K2(H3PO4)(SeO4) (Pc) by HSE06 hybrid DFT → computed Eg 6.4 eV